{"formula": "cyclo[CCHCH₂CHCHCHCHCH]/IrSi(011), Si-terminated (axes b < a < c)", "xc": "RPBE//rev-vdW-DF2", "remark": "the same calculation in rev-vdW-DF2 missed its lab check", "ΔEf [CH₄(g)/H₂(g) reference] [eV]": 11.18}
{"formula": "Ru(CH3C(O)CC(CH3)O)(acac)2 adsorbed on Al-terminated RuAl(100)", "case": "acac: acetylacetonate", "xc": "RPBE//rev-vdW-DF2", "remark": "the same calculation in rev-vdW-DF2 missed its lab check; close to its periodic image, so may depend on the cell's size", "formation energy relative to Ru(s), CH₄(g), H₂O(g) and H₂(g) [eV]": 17.52}
{"formula": "molecular N₂ interstitial defect in amorphous GaZnO (Ga/Zn = 1/2)", "case": "at a site beside a void where it rests at charge 0 as an N2 molecule, with N bonded to Zn at 2.50 Å, and N bonded to no metal, Fermi level at the conduction band minimum, against N2 gas", "xc": "HSE06 (relaxed in HSE06)", "remark": "a learned potential made the glass; not checked against measurements; without dispersion; one site in one model", "E_f (q = 0) [eV]": 0.43}
{"formula": "Rh(hfac) adsorbed on Rh(211)", "case": "hfac: hexafluoroacetylacetonate", "xc": "r²SCAN+rVV10//rev-vdW-DF2", "remark": "the same calculation in rev-vdW-DF2 missed its lab check; the slab's lower magnetic state isn't used", "formation energy with Rh(s), H₂O(g), CH₄(g), HF(g) and H₂(g) as reference species [eV]": 8.67}